Simulation summary

Sc<sub>3</sub>C<sub>4</sub> (P4/mnc), (100) face, terminated by C (out of ScC<sub>3</sub>), with 2 Sc, ScC<sub>2</sub> (out of ScC<sub>3</sub>) and 2 C beneath by r2SCAN meta-GGA => mean in-plane tensile surface stress 1.2 N/m
CrB-type NiZr, (010) face, Zr-terminated, with Ni beneath by r2SCAN meta-GGA => mean in-plane tensile surface stress 2.1 N/m
Zr<sub>6</sub>ON<sub>2</sub> (Pnnm), (112) face, Zr-terminated, with Zr and N beneath by r2SCAN meta-GGA => mean in-plane tensile surface stress 2.1 N/m
shandite-type In<sub>2</sub>Ni<sub>3</sub>S<sub>2</sub>, (10-11) face, terminated by a half layer of NiIn, with S beneath by r2SCAN meta-GGA => mean in-plane tensile surface stress 0.2 N/m